Computed values

| Formula | Symmetry | System | Method | Remark | Result |
|---|---|---|---|---|---|
| rhombohedral TiBaO3 | R3m | Sb replacing Ti | DD-RSH-CAM | this method missed its lab check on levels | emission FWHM at 300 K for hole capture in charge state 0 0.74 eV |
| β-Ga2O3 | - | B replacing Ga, Wyckoff position 4i, 4-fold coordinated by O, average bond length 1.85 Å | HSE06 | - | emission FWHM at 300 K for electron capture in charge state +1 0.74 eV |
| MgAl2O4 spinel | Fd-3m | interstitial Ag | DD-RSH-CAM | a lower state may be missing; this method missed its lab check on levels | emission FWHM at 300 K for electron capture in charge state +2 0.85 eV |
| tetragonal AlGaSb2 | P-4m2 | Mn interstitial defect, alloy with ordered site occupancies | HSE06 | a lower state may be missing; this method missed its lab check on levels | emission FWHM at 300 K for hole capture in charge state +1 0.22 eV |
| GaAl7N8 | Cm | Ca on Ga's site, an ordered alloy | DD-RSH-CAM | a lower state may be missing; this method missed its lab check on levels | emission FWHM at 300 K for electron capture in charge state 0 0.62 eV |
| cubic Al3InP4 | P-43m | Cr replacing In, alloy with ordered site occupancies | DD-RSH-CAM | this method missed its lab check on levels | emission FWHM at 300 K for electron capture in charge state 0 0.30 eV |
| tetragonal Al2SbAs | P-4m2 | vanadium replacing Al, alloy with ordered site occupancies | HSE06 | this method missed its lab check on levels | emission FWHM at 300 K for hole capture in charge state -1 0.25 eV |
| tetragonal ZnMgSe2 | P-4m2 | Zr replacing Zn, alloy with ordered site occupancies | HSE06 | - | emission FWHM at 300 K for hole capture in charge state +1 0.35 eV |
| rutile GeO2 | - | Ir replacing Ge | HSE06 | - | emission FWHM at 300 K for electron capture in charge state +1 0.63 eV |
| cubic Zn4SeS3 | P-43m | B replacing S, alloy with ordered site occupancies | DD-RSH-CAM | - | emission FWHM at 300 K for electron capture in charge state 0 0.41 eV |
| zircon-type ZrSiO4 | - | Cr replacing Si | HSE06 | this method missed its lab check on levels | emission FWHM at 300 K for hole capture in charge state -1 0.80 eV |
| Mg3CdTe4 | P-43m | Zr on Cd's site, an ordered alloy | DD-RSH-CAM | - | emission FWHM at 300 K for electron capture in charge state +2 0.30 eV |
| HfZrO4 | P-1 | Mn on Hf's site, an ordered alloy | DD-RSH-CAM | this method missed its lab check on levels | emission FWHM at 300 K for electron capture in charge state -1 0.88 eV |
| MgZn3Se4 | P-43m | Sb on Se's site, an ordered alloy | HSE06 | not checked against measurements | emission FWHM at 300 K for electron capture in charge state 0 0.39 eV |
| Al4Sb3As | P-43m | B on Sb's site, an ordered alloy | HSE06 | not converged with the cell's size | emission FWHM at 300 K for electron capture in charge state -1 0.31 eV |
| CdTe | - | Si replacing Cd | HSE06 | a charge may not be stable | emission FWHM at 300 K for hole capture in charge state +1 0.37 eV |